Computed values

## ordered Sn0.25Ge0.5Si0.25O2 [P3m1, no. 156]
rigid-ion Morse (force field) results
remark: without LO-TO splitting
highest Γ-point phonon frequency: 1066 1/cm